Simulation summary

| Formula | Method | Remark | Result |
|---|---|---|---|
| melt-quenched amorphous Si-Sr-Al-O-N (cation ratio Si:Sr:Al = 51:30:19, N/(N+O) = 0.19) | r2SCAN+rVV10 | a learned potential made the glass | average Al Born effective charge Z* 2.65 e; average N Born effective charge Z* -2.12 e; average O Born effective charge Z* -1.83 e; average Si Born effective charge Z* 3.02 e; average Sr Born effective charge Z* 2.45 e |
| amorphous C-B-H (8 at.% B and 6 at.% H, balance C, 3.199 g/cc) | r2SCAN+rVV10 | a learned potential made the glass; the glass is under strong stress | average B Born effective charge Z* 1.02 e; average C Born effective charge Z* -0.10 e; average H Born effective charge Z* 0.03 e |
| melt-quenched amorphous In-Sn-Zn-O (cation ratio In:Sn:Zn = 38:35:27) | r2SCAN+rVV10 | a learned potential made the glass | average In Born effective charge Z* 3.31 e; average O Born effective charge Z* -2.11 e; average Sn Born effective charge Z* 4.00 e; average Zn Born effective charge Z* 2.18 e |
| melt-quenched amorphous SiZnAlOx (Si:Zn:Al = 66:18:16) | r2SCAN+rVV10 | a learned potential made the glass | average Al Born effective charge Z* 2.72 e; average O Born effective charge Z* -1.67 e; average Si Born effective charge Z* 3.19 e; average Zn Born effective charge Z* 2.02 e |
| melt-quenched amorphous Si-Zr-O-N (cation ratio Si:Zr = 84:16, N/(N+O) = 0.29) | r2SCAN+rVV10 | a learned potential made the glass | average N Born effective charge Z* -2.21 e; average O Born effective charge Z* -1.88 e; average Si Born effective charge Z* 3.27 e; average Zr Born effective charge Z* 4.42 e |
| melt-quenched amorphous TiAlHfOx (Ti:Al:Hf = 42:29:29) | r2SCAN+rVV10 | a learned potential made the glass | average Al Born effective charge Z* 3.18 e; average Hf Born effective charge Z* 5.08 e; average O Born effective charge Z* -2.37 e; average Ti Born effective charge Z* 4.73 e |
| melt-quenched amorphous As–Sb–Se (14 at.% As, 36 at.% Sb and 50 at.% Se) | r2SCAN+rVV10 | a learned potential made the glass | average As Born effective charge Z* 0.26 e; average Sb Born effective charge Z* 2.81 e; average Se Born effective charge Z* -2.08 e |
| melt-quenched amorphous MgSiOx (Mg:Si = 50:50) | r2SCAN+rVV10 | a learned potential made the glass | average Mg Born effective charge Z* 2.02 e; average O Born effective charge Z* -1.68 e; average Si Born effective charge Z* 3.02 e |
| melt-quenched amorphous SnMgOx (Sn:Mg = 71:29) | r2SCAN+rVV10 | a learned potential made the glass | average Mg Born effective charge Z* 2.14 e; average O Born effective charge Z* -2.02 e; average Sn Born effective charge Z* 4.00 e |
| amorphous Al70Si30 oxynitride with 25% N | r2SCAN+rVV10 | a learned potential made the glass | average Al Born effective charge Z* 2.76 e; average N Born effective charge Z* -2.18 e; average O Born effective charge Z* -1.88 e; average Si Born effective charge Z* 3.13 e |
| melt-quenched amorphous aluminum zirconium oxide (Zr/(Al+Zr) = 0.18) | r2SCAN+rVV10 | a learned potential made the glass | average Al Born effective charge Z* 2.86 e; average O Born effective charge Z* -2.00 e; average Zr Born effective charge Z* 4.64 e |
| amorphous Nb53La47 oxide | r2SCAN+rVV10 | a learned potential made the glass | average La Born effective charge Z* 4.40 e; average Nb Born effective charge Z* 5.41 e; average O Born effective charge Z* -2.43 e |